crystal  case  functional  remark  heat of reaction at 298 K (ΔH) [eV]
reaction Rh(MeCp)(chd)(g) + 53/2 N2O(g) → Rh(s) + 12 CO2(g) + 5 H2(g) + 53/2 N2(g) + 5/2 H2O(g)  chd: 1,3-cyclohexadiene  ωB97M-V with measured sublimation enthalpies  this method missed its lab check  -80.97
reaction Ir(hfac)(CO)2(g) + 8 O3(g) + 5/2 H2(g) → Ir(s) + 5 CO2(g) + 2 CO(g) + 8 O2(g) + 6 HF(g)  hfac: hexafluoroacetylacetonate  ωB97M-V with measured sublimation enthalpies  this method missed its lab check  -34.65
reaction Ru(dmbd)(CO)3(g) + 2 CH3CH2OH(g) → Ru(s) + 2 CH3CHO(g) + 2 CH3CCH(g) + 3 HCHO(g)  dmbd: 2,3-dimethylbutadiene  ωB97M(2) with measured sublimation enthalpies  the same calculation in ωB97M-V missed its lab check  7.24
reaction Pt(CH2CHCH2)2(g) + H2O2(g) → Pt(s) + 2 CH2CCH2(g) + 2 H2O(g)  -  ωB97M-V with measured sublimation enthalpies  this method missed its lab check  -2.37
reaction Al(CH3CH(CH2)CH3)3(g) + Ru(C6H6)(chd)(g) → RuAl(s) + 2 C6H6(g) + 3 CH3C(CH2)CH3(g) + 5/2 H2(g)  chd: 1,3-cyclohexadiene  ωB97M-V with measured sublimation enthalpies and rev-vdW-DF2's formation energy of the solid  this method missed its lab check  -0.60
reaction RhH(PF3)4(g) + Al(N(CH3)2)3(g) → RhAl(s) + HN(CH3)2(g) + 4 PF3(g) + 2 CH3NCH2(g) + H2(g)  -  ωB97M-V with measured sublimation enthalpies and rev-vdW-DF2's formation energy of the solid  this method missed its lab check  2.53
1:2:6 reaction of gaseous TiF4, Si2Cl6 and H2 yielding one formula unit of solid TiSi2 plus 2 SiF2(g) and 12 HCl(g)  -  ωB97M-V with measured sublimation enthalpies and rev-vdW-DF2's formation energy of the solid  this method missed its lab check  9.84
reaction Cu(hfac)(vtms)(g) + 1/2 chd(g) → Cu(s) + Hhfac(g) + vtms(g) + 1/2 C6H6(g)  Hhfac: hexafluoroacetylacetone (enol), chd: 1,3-cyclohexadiene, hfac: hexafluoroacetylacetonate, vtms: vinyltrimethylsilane, SiC5H12  ωB97M(2) with measured sublimation enthalpies  the same calculation in ωB97M-V missed its lab check  0.26